A Zn atom (bonded to 5 O; 3.84 Å from the defect) at interstitial H (charge -1; as H on metal; nearest metals In at 1.8 Å, Zn at 1.9 Å, Zn at 2.5 Å, Zn at 3.0 Å and Zn at 3.0 Å) in a-In–Ga–Zn–O with cation ratio In:Ga:Zn = 1:3:6 was studied in LAK on r2SCAN geometries (remark: such values missed their lab check; a learned potential made the glass; usually not the lowest form at this charge), where its C_Q(⁶⁷Zn) equals -6.7 MHz.
Within r2SCAN, a Zn atom (bonded to 5 O; 4.00 Å from the defect) at interstitial H (charge -1; as H on metal; nearest metals Zn at 1.6 Å, Zn at 1.6 Å, Ga at 3.0 Å, Zn at 3.5 Å and Zn at 3.6 Å) in amorphous Ga-Zn-O with Ga:Zn = 1:2 (remark: such values missed their lab check; a learned potential made the glass; usually not the lowest form at this charge; includes a lasting rearrangement of the glass) is found to have a C_Q(⁶⁷Zn) of 18.3 MHz and an electric field gradient asymmetry parameter of 0.64.
Within r2SCAN with semicore states, a Zn atom (bonded to 4 O at 1.92 to 2.13 Å) in a-In–Ga–Zn–O with cation ratio In:Ga:Zn = 2:1:2 (defect-free, quenched sample 7) (remark: such values missed their lab check; a learned potential made the glass) is found to have a C_Q(⁶⁷Zn) of 27.3 MHz.
A Zn atom (bonded to 4 O; 2.43 Å from the defect) at an O vacancy holding two H (charge +2; as one H on metal and a hydroxyl; the missing O was bonded to 4 In; nearest metals In at 2.1 Å, In at 2.3 Å, In at 2.3 Å, In at 2.7 Å and Zn at 3.7 Å) in amorphous In-Zn oxide (In:Zn = 2:1) was studied in LAK on r2SCAN geometries (remark: such values missed their lab check; a learned potential made the glass), where its C_Q(⁶⁷Zn) equals -17.2 MHz.
Within r2SCAN, a Zn atom (neighbours O at 1.87, 1.88 and 1.93 Å; nearest metal Zn at 2.88 Å; 2.32 Å from the defect) at an O vacancy (charge +2; the missing O was bonded to 4 Zn; nearest metals Zn at 2.0 Å, Zn at 2.1 Å, Zn at 2.3 Å, Zn at 2.5 Å and Zn at 3.5 Å) in amorphous In-Zn oxide (In:Zn = 1:2) (remark: such values missed their lab check; a learned potential made the glass; includes a lasting rearrangement of the glass) is found to have a C_Q(⁶⁷Zn) of 53.7 MHz and an electric field gradient asymmetry parameter of 0.19.
A Zn atom (bonded to 5 O at 1.92 to 2.17 Å) in amorphous In-Ga-Zn oxide (In:Ga:Zn = 2:3:1) (defect-free, quenched sample 5) was studied in LAK on r2SCAN geometries (remark: such values missed their lab check; a learned potential made the glass), where its C_Q(⁶⁷Zn) equals -10.8 MHz.
A Zn atom (bonded to 4 O; 2.14 Å from the defect) at an O vacancy holding one H (charge +1; as H on metal; the missing O was bonded to 1 Ga and 2 Zn; nearest metals Ga at 1.8 Å, Zn at 1.9 Å, Zn at 2.1 Å, Zn at 2.9 Å and Ga at 3.3 Å) in a-In–Ga–Zn–O with cation ratio In:Ga:Zn = 2:1:3 was studied in HSE06 on r2SCAN geometries (remark: such values missed their lab check; a learned potential made the glass), where its C_Q(⁶⁷Zn) equals 16.7 MHz.
A Zn atom (bonded to 4 O; 3.10 Å from the defect) at an O vacancy (charge +2; the missing O was bonded to 1 In, 1 Ga and 2 Zn; nearest metals Zn at 1.9 Å, Zn at 2.2 Å, Ga at 2.4 Å, In at 2.6 Å and Zn at 3.1 Å) in a-In–Ga–Zn–O with cation ratio In:Ga:Zn = 5:1:6 was studied in HSE06 on r2SCAN geometries (remark: such values missed their lab check; a learned potential made the glass), where its C_Q(⁶⁷Zn) equals 15.7 MHz.